Computed values

PBEsol run on NiAg3In8 [C2], +1% uniaxial strain along [001] finished: strain energy E_s = 0.277 meV/atom, uniaxial stress (tension positive) = 0.595 GPa
PBEsol run on MoGeSi [I4mm, No. 107], +4.5% axial strain in the [110] direction (remark: doubtful) finished: near-Fermi-level density of states (DOS, window half-width ≈ 0.2 eV) = 0.130 states/eV per atom
PBE run on CdHg2Zn2S5 [Imm2, No. 44] finished: lowest optical phonon frequency at Γ (imaginary shown as negative) = 24.45 cm-1
PBEsol+U run on MgInAlO4 [R3m, No. 160] finished: mean atomic volume = 11.2 Å^3/atom
LDA run on Fe2AsBr [P-6m2, No. 187], spin-restricted finished: near-Fermi-level density of states (DOS, window half-width ≈ 0.4 eV) = 1.556 states/eV per atom
HSE06@PBE run on alpha-GaN finished: calculated electronic band gap = 3.22 eV [experiment: band gap 3.3 eV (298 K)]
PBE+D3(BJ) run on In3GaTe4 [P3m1, No. 156] finished: crystal density = 5.703 g/cm3, avg. NN distance r_NN = 2.752 Å, lattice constant a = 4.236 Å, unit-cell edge length c = 17.33 Å, mean bond length between the Te site and its 3 nearest neighbours = 2.810 Å
MACE-MPA-0 (machine-learned potential) run on TaNbIr2 [P4/mmm, No. 123], -0.8% equibiaxial strain in (001) finished: lowest optical phonon frequency at Γ (imaginary shown as negative) = 77.33 cm-1
GFN1-xTB (tight binding) run on SnGe [P6_3mc, No. 186] finished: mean atomic volume = 28.3 Å^3/atom
PBE run on Al6Se5S, two-dimensional structure finished: avg. NN distance r_NN = 2.437 Å, thickness excluding van der Waals radii = 4.976 Å, lattice constant a = 3.746 Å, lattice constant b = 19.45 Å, mean bond length between the Al site and its 4 nearest neighbours = 2.485 Å
MACE-MPA-0 (machine-learned potential) run on InAlS3 [R32, No. 155] finished: heat of formation = -0.73 eV atom⁻¹
PBEsol run on rhombohedral BiAlO3 [R3c, No. 161] finished: mean atomic volume = 11.0 Å^3/atom